Simulation summary

When the initial uptake of tetrakis(dimethylamido)hafnium after the inhibitor butylphosphonic acid (100 Pa; a layer with a one-molecule gap in each cell wherever it stays) on Cu2O(100) representing native copper oxide (bridging OH density 5.6 nm⁻²) versus a-HfO2 (OH density 6.7 nm⁻²) (10 Pa precursor partial pressure) is calculated with transition-state theory on HSE06-D3(BJ)//r²SCAN+rVV10 (no better than guessing on published processes) (remark: r2SCAN+rVV10 missed its lab check on sticking probabilities; first steps on ideal surfaces, not a film's selectivity; one patch of a glass that a learned potential made; the limits are for a further step that takes 1 s or no time; this approach missed its lab check on selectivity; uptake on HfO2 may be too high; uptake on oxidised Cu is rough), the lower limit of log10 of the uptake rate on oxidised Cu over that on HfO2 (250 °C) is -30.9, the lower limit of log10 of the uptake rate on oxidised Cu over that on HfO2 (350 °C) is -27.2, the upper limit of log10 of the uptake rate on oxidised Cu over that on HfO2 (250 °C) is -29.1 and the upper limit of log10 of the uptake rate on oxidised Cu over that on HfO2 (350 °C) is -24.2.